Calculations on CaPdO3 (P6322) with r2SCAN shifted to the HSE06 gap yield a static refractive index n(0) of 2.28, an ε_inf of 5.18, a refractive index at 589 nm of 2.39, a birefringence in the long-wavelength limit of 0.301, an optical birefringence at 589 nm of 0.334 and a V-number of 14.

Calculations on Ag2ZnF6 (P21/c) with r2SCAN shifted to the HSE06 gap yield a static refractive index n(0) of 1.83, an ε_inf of 3.34, a refractive index at 589 nm of 2.01, a birefringence in the long-wavelength limit of 0.439, an optical birefringence at 589 nm of 0.640 and a V-number of 3.8.